DFT results

Ba4CdTe5 (space group I4/mmm) by BLYP (remark: doubtful: it includes the strain energy of another functional's geometry) → formation energy per atom -1.52 eV per atom
B4NbTi (space group P6/mmm), in the unit cell of ZrTiB4 by LDA → DOS within ~0.2 eV of EF 0.267 states/eV per atom
GeO6Ru2 (space group P-31m) by SevenNet-l3i5 (machine-learned potential) → lowest q = 0 optical phonon frequency ν_opt (minus sign if imaginary) 35.19 cm⁻¹
CNNb2Ta2 (space group P-3m1), in the unit cell of Ta2Mo2CN by vdW-DF3-opt1 → DOS within ~0.2 eV of EF 0.358 states/eV per atom
Be2ZnHgS4 (space group P-42m), +0.5% biaxial strain in the (001) plane by PBEsol → static k value 10.4
AlGaIn2Sb4 (space group P3m1) by WC → volume per atom 32.2 Å3/atom
diamond (carbon), [001]–[110] shear strain: +3.38% by N12 → static k value 6.5; vs measured: unstrained C (diamond, Fd-3m): static permittivity = 5.7 (dc)
AlC2MgTi4 (space group P-6m2) by SOGGA → DOS within ~0.2 eV of EF 0.610 states/eV per atom